PBEsol predicts that orthorhombic LaMnSi2 (space group Cmcm, No. 63) has a ΔE_f of -0.65 eV/atom.
PET-OMat-S (machine-learned potential) predicts that trigonal Ni3AuSn2 (space group P-3m1, No. 164) has a stiffness matrix element C44 of 25.55 GPa, an isotropic Poisson ratio (VRH) of 0.383, an isotropic aggregate V_P of 3.988 km s⁻¹, a S-wave velocity of the polycrystalline material of 1.734 km s⁻¹ and a θ_D from the mean sound velocity of 235.3 K.
rVV10 predicts that monoclinic KGaSSe (space group C2/m, No. 12) has a CBM effective mass of 0.19 mₑ.
B3PW91 gives monoclinic CrGaNbVO8 (space group Cm, No. 8) a computed VBM–CBM gap of 4.19 eV.
r2SCAN predicts that hexagonal CaLa3 (space group P-6m2, No. 187) has a ΔE_f of 0.04 eV/atom.
HISS predicts that rhombohedral GdScO2 (space group R-3m, No. 166) (pressurized to 12 GPa) has a lowest zone-center optical phonon frequency (negative if imaginary) of 140.0 1/cm.
PET-OMat-S (machine-learned potential) gives cubic Cr7Ge (space group Pm-3, No. 200) a lowest zone-center optical phonon frequency (negative if imaginary) of 152.7 1/cm.
PBEsol gives tetragonal Sc4HfCd (space group P4/mmm, No. 123) a mean density of states in a window of roughly ±0.2 eV centred on E_F of 1.443 states/eV per atom, a shear modulus (VRH average) of 34.90 GPa, a Young's modulus E in the Hill approximation of 89.38 GPa, a stiffness matrix element C11 of 115.5 GPa, a stiffness matrix element C12 of 27.00 GPa and a stiffness matrix element C13 of 57.91 GPa.